Simulation summary

Formula & Space group & Case & Method & Remark & Result & experiment \\
\hline
V3Se4 & C2/m & - & r2SCAN & may be too low, without LO-TO splitting & highest phonon frequency 302 cm-1 & - \\
K$_3$SnHF$_8$ & #15 & - & r2SCAN & has imaginary modes; without LO-TO splitting & highest zone-center phonon frequency 1553 cm⁻¹ & - \\
TiIn$_2$MnO$_6$ & #146 & at 600 K & r2SCAN+U & - & median free path (heat carriers) 25 nm; median speed (heat carriers) 3.1 km/s; median lifetime (heat carriers) 6.8 ps & - \\
PdBiTe & #198 & - & r2SCAN+rVV10 & - & mean on site force constant (Bi) 106 N/m; mean on site force constant (Pd) 111 N/m; mean on site force constant (Te) 104 N/m & - \\
Ca2MnZrO6 & P21/c & at 600 K & r2SCAN+U & - & lattice thermal conductivity 3.3 W/(m K); isotopically pure lattice thermal conductivity 3.3 W/(m K); lattice thermal conductivity in 100 nm grains 2.9 W/(m K); lattice thermal diffusivity 1.0 mm²/s; isochoric heat capacity 3.33 MJ/(m³ K); heat capacity weighted anharmonic linewidth percent of frequency 4.2 & - \\
Cu$_3$AsO$_4$ & #215 & hole-type charge carriers & r2SCAN+SOC & The undoped crystal's own electrons and holes change the coefficient by 10 μV/K or more up to 10²¹ per cm³ at 300 K, up to 10²¹ at 600 K and up to 10²¹ at 900 K, and the second set's often at heavier doping and lower temperature too. Those values, of which some even have their sign reversed, hang on the overlap, and on giving electrons and holes the same relaxation time. r2SCAN can close a real gap. HSE06 gives these bands a gap of 0.36 eV & highest power factor over relaxation time (300 K) 0.90 ×10¹⁰ W/(m K² s); highest power factor over relaxation time (600 K) 0.011 ×10¹⁰ W/(m K² s) & - \\
Bi$_2$PrO$_4$Br & #123 & hole-type charge carriers & r2SCAN+SOC & - & Seebeck coefficient at 300 K (doping 1e+18 per cm³) 588 μV/K; Seebeck coefficient at 300 K (doping 1e+19 per cm³) 391 μV/K; Seebeck coefficient at 300 K (doping 1e+20 per cm³) 203 μV/K; Seebeck coefficient at 300 K (doping 1e+21 per cm³) 77 μV/K & - \\
ZnAg$_2$GeS$_4$ & #31 & - & r2SCAN & - & formation energy -0.47 eV per atom & ZnAg2GeS4 (phase not stated): formation enthalpy = -449.2 kJ/mol (298.15 K, from equilibrium with GeS, GeS2 and ZnS, extrapolated from about 500 K, EMF of galvanic cells) \\
orthorhombic perovskite ScYO$_3$ & - & conduction-band electrons & HSE06+SOC & - & Seebeck coefficient at 300 K (doping 1e+18 per cm³) -743 μV/K; Seebeck coefficient at 300 K (doping 1e+19 per cm³) -545 μV/K; Seebeck coefficient at 300 K (doping 1e+20 per cm³) -350 μV/K; Seebeck coefficient at 300 K (doping 1e+21 per cm³) -175 μV/K & - \\
Sr6YAl(BO3)6 & R-3 & - & r2SCAN & - & band gap's slope at 300 K -1.60 meV/K; band gap's zero point shift -896 meV; band gap's shift at 300 K -1190 meV; band gap's change from 0 to 300 K -294 meV; mean electronic permittivity 3.00 & - \\
perovskite FeDyO$_3$ & - & - & r2SCAN+U & - & mean on site force constant (Dy) 224 N/m; mean on site force constant (Fe) 256 N/m; mean on site force constant (O) 182 N/m & - \\
TiS$_2$O$_8$ & #146 & - & r2SCAN & - & mean phonon frequency (Ti) 313 cm-1; mean phonon frequency (S) 669 cm-1; mean phonon frequency (O) 502 cm-1 & - \\
NbScSi$_2$O$_8$ & #119 & at 300 K & r2SCAN & - & cubic forces at classical thermal displacements percent of harmonic 12; four phonon percent of heat carrying phonons scattering 4; tunnelling percent of conductivity 3 & - \\
CrGaF$_6$ & #148 & - & r2SCAN+U & - & mean phonon frequency (Ga) 259 cm-1; mean phonon frequency (Cr) 344 cm-1; mean phonon frequency (F) 335 cm-1 & - \\
AlOsNbMg & #216 & at 300 K & r2SCAN & - & lattice thermal conductivity 14 W/(m K); isotopically pure lattice thermal conductivity 14 W/(m K); lattice thermal conductivity in 100 nm grains 8.7 W/(m K); lattice thermal diffusivity 5.8 mm²/s; isochoric heat capacity 2.38 MJ/(m³ K); heat capacity weighted anharmonic linewidth percent of frequency 0.61 & - \\
CuRhSnS4 & Imma & electrons & r2SCAN+SOC & The undoped crystal's own electrons and holes change the coefficient by 10 μV/K or more up to 10¹⁹ per cm³ at 900 K, and the second set's often at heavier doping and lower temperature too. Those values hang on the gap, and on giving electrons and holes the same relaxation time. r2SCAN usually makes a gap too narrow. HSE06 gives these bands a gap of 1.55 eV & Seebeck coefficient at 600 K (doping 1e+18 per cm³) -639 μV/K; Seebeck coefficient at 600 K (doping 1e+19 per cm³) -443 μV/K; Seebeck coefficient at 600 K (doping 1e+20 per cm³) -253 μV/K; Seebeck coefficient at 600 K (doping 1e+21 per cm³) -101 μV/K & - \\